First-principles data

* NiGaAl intermetallic in F-43m, #216: LDA formation energy from the elements -0.44 eV atom⁻¹
* C4 Si1 V2 W1 in P3m1, #156: r²SCAN formation energy from the elements 0.06 eV atom⁻¹
* Y3ZnAl2 in P4/mmm: AM05 formation energy from the elements -0.40 eV atom⁻¹
* TiWPtCu in Pmmm: SCAN+rVV10 formation energy from the elements -0.34 eV atom⁻¹